elemental silicon (Si) [Fd-3m, no. 227], Cd_Si at the perfect screw dislocation, Burgers vector 1/2⟨110⟩, line along ⟨110⟩, core structure: glide set, reconstructed with a double period, one defect per 15.4 Å of line | HSE06 on r2SCAN geometries (remark: not checked against measurements) | thermodynamically stable defect charge state at the core, midgap Fermi level: 0.00 e | most stable charge state in the bulk with the Fermi level at mid-gap: -1 e | core-site defect level (0/-1) above bulk Ev: 0.79 eV | Fermi level above the bulk VBM at which the defect in the bulk changes between charge states +1 and 0: 0.20 eV | Fermi level above the bulk VBM at which the defect in the bulk changes between charge states 0 and -1: 0.47 eV | Fermi level above the bulk VBM at which the defect in the bulk changes between charge states -1 and -2: 0.83 eV